{"compound": "bare, unpassivated (101) surface of the anatase polymorph of TiO2", "system": "F atom (bonded to C; one of 5 alike) of intact adsorbed hexafluoroacetylacetone (enol), coverage 0.86 per nm²", "method": "r²SCAN+rVV10", "remark": "at best metastable, as a reacted form is lower", "F-C bond distance [Å]": 1.33, "height above the topmost non-hydrogen atom of the adsorbate-free surface [Å]": 3.3}
{"compound": "bare β-Si3N4(0001)", "system": "F atom (bonded to C; one of 2 alike) of intact adsorbed CHF3, coverage 0.67 per nm²", "method": "r²SCAN+rVV10", "remark": "the surface is metastable, as it has a lower form; at best metastable, as a reacted form is lower", "F-C bond distance [Å]": 1.29, "height above the topmost non-hydrogen atom of the adsorbate-free surface [Å]": 2.5}